p(2×2) asymmetric-dimer reconstruction of clean Si(100), surface Si atom (bonded to 3 Si, and to Cl of the adsorbate; 0.3 Å below the adsorbate-free surface's top heavy atom; one of 2 alike) beside reacted NbCl5 (split into Cl2Nb (on Si) and 3 × Cl (on Si)), coverage = 0.85/nm2 by r²SCAN on r²SCAN+rVV10 geometries (remark: other products may be lower) -> Bader effective charge of silicon in the ground state 0.60 e, Bader charge on Si in the core-hole state, including the charge of the hole -0.50 e, highest minus lowest initial-state Si 2p3/2 core-level shift (CLS) among like atoms 0.22 eV
SiO2 (amorphous, Si-CH3 coverage 4.1 nm⁻²), surface Si atom (bonded to 2 O and C, and to I of the adsorbate; 1.8 Å below the adsorbate-free surface's top heavy atom) beside reacted HfI4 (split into HfI3 (on O) and I (on Si)), coverage = 0.69/nm2 by r²SCAN on r²SCAN+rVV10 geometries (remark: one small patch, and a learned potential made the glass; other products may be lower) -> Bader effective charge of silicon in the ground state 2.89 e, Bader charge on Si in the core-hole state, including the charge of the hole 2.28 e
zircon-type ZrSiO4, defect pair of a vacancy on the oxygen sublattice and a vacancy on the oxygen sublattice (V_O–V_O), in the q = 0 charge state by r2SCAN (remark: the vacancy's electrons may be shared out unevenly) -> q_Bader(Si) for one atom 0.9 Å from the defect center 0.93 e, q_Bader(Zr) for one atom 1.9 Å from the defect center 2.44 e, ⟨q_Bader⟩ over 2 O atoms at 2.4 Å from the defect centre -1.47 e, ⟨q_Bader⟩ over 2 O atoms at 2.5 Å from the defect centre -1.50 e, ⟨q_Bader⟩ over 2 O atoms at 3.1 Å from the defect centre -1.50 e, ⟨q_Bader⟩ over 2 Zr atoms at 3.4 Å from the defect centre 2.60 e
clean C54 TiSi2(001) surface, surface Si atom (bonded to 2 Si and 3 Ti, and to F of the adsorbate; level with the adsorbate-free surface's top heavy atom; one of 2 alike) beside reacted octafluorocyclobutane (split into F (on Ti), C4F5 (on Ti) and 2 × F (on Si and Ti)), coverage = 0.64/nm2 by r²SCAN on r²SCAN+rVV10 geometries (remark: the thin slab distorts; the surface is metastable, as it has a lower form; other products may be lower) -> Bader effective charge of silicon in the ground state 0.15 e, Bader charge on Si in the core-hole state, including the charge of the hole -0.32 e
bare (010) surface of NiSi (space group Pnma, b < a and b < c), surface Si atom (bonded to 4 Ni and Si, and to O of the adsorbate; 0.1 Å above the adsorbate-free surface's top heavy atom) beside reacted AlMe2(OiPr) (split into C4H10AlO (on Ni and Si) and CH3 (on Si)), coverage = 0.44/nm2 by r²SCAN on r²SCAN+rVV10 geometries (remark: the thin slab distorts; the surface is metastable, as it has a lower form; other products may be lower) -> Bader effective charge of silicon in the ground state 0.91 e, Bader charge on Si in the core-hole state, including the charge of the hole 0.22 e
bare RuAl(110), Si atom (bonded to N and 3 C; one of 2 alike) of intact adsorbed SiMe3(NHSiMe3), coverage 1.00 per nm² by r²SCAN on r²SCAN+rVV10 geometries (remark: at best metastable, as a reacted form is lower; the hole is probably overscreened in this small cell) -> Bader charge on Si in the core-hole state, including the charge of the hole 2.16 e, gain in QTAIM electron population of the adsorbate due to the core hole (exaggerates the charge transfer) 0.38
β-Si3N4, silicon interstitial (Si_i), in the q = -2 charge state by r2SCAN -> q_Bader(Si) for one atom 0.0 Å from the defect center -0.62 e, q_Bader(N) for one atom 2.2 Å from the defect center -2.28 e, q_Bader(Si) at 2.4 Å from the defect centre (mean of 2 atoms, lower-valued of 2 distinct sets there) 2.76 e, net Bader charge of one silicon atom located 2.4 Å from the center of the defect, for the higher-valued of 2 kinds of site there 2.87 e, q_Bader(N) for one atom 2.5 Å from the defect center -2.28 e, q_Bader(Si) for one atom 2.6 Å from the defect center 3.05 e
bare CoSi2(111) slab whose topmost trilayer is Si–Co–Si, surface Si atom (bonded to 3 Co and 3 Si, and to Cl of the adsorbate; level with the adsorbate-free surface's top heavy atom) beside reacted SiHCl3 (split into Cl2Si (on Co and Si), H (on Si) and Cl (on Co and Si)), coverage = 0.91/nm2 by r²SCAN on r²SCAN+rVV10 geometries (remark: other products may be lower) -> Bader effective charge of silicon in the ground state 0.98 e, Bader charge on Si in the core-hole state, including the charge of the hole 0.00 e
4H-SiC [P63mc], interstitial Ta, 4H polytype, charge -1 by r2SCAN -> ⟨q_Bader⟩ over 3 Si atoms at 4.0 Å from the defect centre 2.79 e, q_Bader(C) for one atom 4.8 Å from the defect center -2.75 e
(0001)-oriented α-Al2O3 with its surface hydroxylated to 15.3 bridging OH per nm², Si atom (in C3H7Cl2Si; bonded to C and 2 Cl, and to O of the surface) of the adsorbed product of the step O-H* + Si(nPr)Cl3 → O-Si(nPr)Cl2* + HCl, coverage = 0.73/nm2 by r²SCAN on r²SCAN+rVV10 geometries (remark: the product may have lower forms) -> Bader effective charge of silicon in the ground state 2.92 e, Bader charge on Si in the core-hole state, including the charge of the hole 2.33 e, gain in QTAIM electron population of the adsorbate due to the core hole (exaggerates the charge transfer) 0.29
hydroxyl-covered monoclinic HfO2(-111) with OH densities of 2.3 nm⁻² (terminal) and 2.3 nm⁻² (bridging), Si atom (bonded to 3 Cl and Si, and to 2 O of the surface) of intact adsorbed Si2Cl6, coverage = 0.76/nm2 by r²SCAN on r²SCAN+rVV10 geometries (remark: partly dissociated, with a bond stretched by over 18%; at best metastable, as a reacted form is lower) -> Bader effective charge of silicon in the ground state 2.48 e, Bader charge on Si in the core-hole state, including the charge of the hole 1.68 e, gain in QTAIM electron population of the adsorbate due to the core hole (exaggerates the charge transfer) 0.40